Simulation summary

Task: estimate the HSE06 result for the (110) facet of Au<sub>4</sub>Pd<sub>4</sub>Cr (I4/mmm) (11.9 Å thick film) (remark: not the ground state).
Answer: work function 5.0 eV

Task: estimate the r2SCAN result for the (100) surface of Y2GaSi2 (Immm) (8.0 Å film).
Answer: work function 3.6 eV

Q: What does HSE06 give for the (110) facet of MoWNb (I4mm) (11.2 Å thick film)?
A: The work function is 4.6 eV.

Task: estimate the PBEsol result for the (010) facet of Ba<sub>2</sub>N<sub>2</sub>F (C2/c) (4.1 Å thick film).
Answer: work function 1.4 eV

Q: What does HSE06 give for the (11-20) facet of WTaN<sub>2</sub> (P3m1) (4.5 Å thick film)?
A: The work function is 3.6 eV.

Task: estimate the PBEsol result for the (010) facet of Ga<sub>8</sub>Cu<sub>3</sub>Pd<sub>2</sub> (Cmmm) (12.3 Å thick film) (remark: doubtful).
Answer: work function 4.5 eV

Task: estimate the r2SCAN+rVV10 result for the (100) facet of CoIrTiGe (I-4m2) (5.8 Å thick film).
Answer: work function 4.4 eV

Q: What does r2SCAN give for the (110) facet of ZnCuBa<sub>2</sub> (Amm2) (9.8 Å thick film)?
A: The work function is 2.4 eV.

In the lab, VSi2 (P6222) shows a work function of 3.2 eV (298 K).
Q: What does PBEsol give for the (11-20) facet of C40 vanadium disilicide (9.8 Å thick film)?
A: The work function is 4.4 eV.

Q: What does rVV10 give for an isolated sheet of ReZrS<sub>4</sub> (C2/m) (3-layer-thick film)?
A: The work function is 5.9 eV.

Task: estimate the AM05 result for the (101) facet of Ni<sub>2</sub>Zr<sub>2</sub>Sb (P4/mbm) (9.6 Å thick film).
Answer: work function 3.0 eV

Task: estimate the r2SCAN result for the (110) facet of ZnCa (Pm-3m) (20.4 Å thick film).
Answer: work function 3.1 eV

Q: What does PBEsol give for the (110) facet of Bi<sub>2</sub>In<sub>3</sub>Ba (C2/m) (5.3 Å thick film)?
A: The work function is 3.7 eV.

Task: estimate the r2SCAN result for the (100) facet of CuTlF<sub>3</sub> (I4/mcm) (8.9 Å thick film).
Answer: work function 6.3 eV

Task: estimate the BLYP result for the (100) facet of W<sub>3</sub>Si<sub>4</sub> (I4/mmm) (7.9 Å thick film).
Answer: work function 4.0 eV

Task: estimate the r2SCAN+D4 result for the (11-20) facet of AlIn<sub>2</sub>N<sub>3</sub> (P-3m1) (7.9 Å thick film).
Answer: work function 4.5 eV

Q: What does r2SCAN give for a (001) slab of CuAg<sub>4</sub> (film thickness ca. 11 Å, Miller indices {103} in the underlying tetragonal lattice, Zn substitution at the outermost Ag positions)?
A: The work function is 4.2 eV.

Q: What does PBEsol give for the (11-20) facet of In<sub>2</sub>Ag<sub>3</sub>Au<sub>3</sub> (P3m1) (4.4 Å thick film)?
A: The work function is 4.6 eV.

Q: What does HSE06 give for the (010) facet of In<sub>5</sub>ZnLa<sub>6</sub> (Cmmm) (16.4 Å thick film) (remark: doubtful: the cells may differ in a second way, such as a distortion that only some of them made, so their differences needn't come from the stated change)?
A: The work function is 3.1 eV.

Task: estimate the HSEsol result for the (10-10) surface of Fe2Co2PtNi (P-3m1) (7.0 Å film) (remark: doubtful: the cells may differ in a second way, such as a distortion that only some of them made, so their differences needn't come from the stated change).
Answer: work function 4.7 eV

Task: estimate the r2SCAN result for the (110) facet of Al<sub>2</sub>NiPt (Fm-3m) (6.3 Å thick film).
Answer: work function 4.8 eV

When Co (fcc, Fm-3m) is measured, the work function is 5 eV.
Task: estimate the PBEsol result for the (111) facet of beta-cobalt (10.0 Å thick film).
Answer: work function 5.2 eV

Q: What does PBEsol give for a (100) slab of Pt<sub>2</sub>CoRh<sub>6</sub> (thickness: approx. 11 Å, indexing: ordered cell, substitution: Ir for outermost Rh)?
A: The work function is 5.2 eV.

Q: What does HSE12s give for the (100) facet of GaIr<sub>2</sub>YSi (P4/nmm) (10.2 Å thick film)?
A: The work function is 4.1 eV.

Q: What does PBEsol give for the (11-20) facet of NiZr<sub>2</sub>P<sub>2</sub> (P6<sub>3</sub>/mmc) (3.7 Å thick film)?
A: The work function is 4.1 eV.

Task: estimate the vdW-DF-C09 result for the (001) facet of perovskite CrCaO<sub>3</sub> (7.8 Å thick film) (remark: not the ground state).
Answer: work function 4.6 eV

Q: What does TASK give for a (110) slab of CV<sub>2</sub> (ca. 7 Å thick, outermost vanadium exchanged for titanium)?
A: The work function is 2.1 eV.

Q: What does PBEsol give for Ge substituting for Bi (11-fold site) in a sheet of CuBi (1 in 16) (remark: doubtful)?
A: The work function is 3.8 eV.

Task: estimate the r2SCAN result for a (100) film of ZrMnPt2 (about 8 Å thick, with Fe for the outermost Mn) (remark: doubtful).
Answer: work function 4.3 eV

Task: estimate the LDA result for a (001) slab of Al (aluminum) (ca. 12 Å thick, outermost aluminum exchanged for niobium).
Answer: work function 5.2 eV

Task: estimate the r2SCAN+SOC result for the (001) facet of Hf<sub>5</sub>C<sub>4</sub>N (I4/m) (9.2 Å thick film).
Answer: work function 3.5 eV

Q: What does r2SCAN+SOC give for the (10-11) surface of Hf2Zr3N4 (P-3m1) (10.9 Å film)?
A: The work function is 3.4 eV.